First-principles data

At the HSE level, the (010) face of Au-Sn-Bi compound Au3Sn2Bi (P2_1/m, #11) (8.4 Å thin film) (remark: doubtful: it includes the strain energy of another functional's geometry) shows a γ_surf of 0.42 J m-2.

According to r²SCAN, the (010) face of Hf2Nb2CN2 (Imm2, #44) (11.1 Å thin film) has a γ_surf of 1.78 J m-2.